SOGGA run on Ga5AlNP5 (Pm), In_{Ga} (site 4 of 5), 1 in 10 (remark: doubtful: it includes the strain energy of another functional's geometry) finished: ΔE_sub = 0.64 eV
HSE06 run on Zr4NbNi5Sn5 (R3m), Al_{Sn} (site 5 of 5), 1 in 15 finished: ΔE_sub = 0.27 eV